Simulation summary

transition-state theory on HSE06-D3(BJ)//r²SCAN+rVV10 with a CCSD(T) cluster correction gives the reaction O-B(NMe2)2* + H2O → O-B(NMe2)(OH)* + HNMe2 (co-reactant's ligand exchange; following O-H* + B(NMe2)3 → O-B(NMe2)2* + HNMe2; the grafted B is bonded to one O of the surface) on SiO<sub>2</sub>(101) (α-cristobalite, 4.9 single silanols/nm²) (in-plane supercell area of 1.63 nm²) (remark: r2SCAN+rVV10 missed its lab check on barriers; a lower path may exist) a log10 of the first-order rate constant in s⁻¹ for barrier crossing from the adsorbed state at 300 °C of 3.8 and a log10 of the first-order rate constant in s⁻¹ for barrier crossing from the adsorbed state at 400 °C of 5.1.